Task: estimate the transition-state theory on optB88-vdW//r²SCAN+rVV10 result for tricarbonyl(trimethylenemethane)ruthenium adsorbed on a full inhibitor layer of (dimethylamino)trimethylsilane (bound by SiMe3(NMe2) + H* → SiC3H9* + C2H7N; 2.8 per nm²), less one molecule per cell, on a-SiO₂ (4.1 OH/nm²) (1.45 nm² periodic slab model) (remark: not checked against measurements; one patch of a glass that a learned potential made; the slab has a lower form; with estimated vibrations).
Answer: Arrhenius activation energy for molecular desorption (250 °C) 0.73 eV, log10 of the first-order rate constant for molecular desorption in s⁻¹ at 150 °C 8.8, log10 of the first-order rate constant for molecular desorption in s⁻¹ at 250 °C 10.5 and log10 of the first-order rate constant for molecular desorption in s⁻¹ at 350 °C 11.6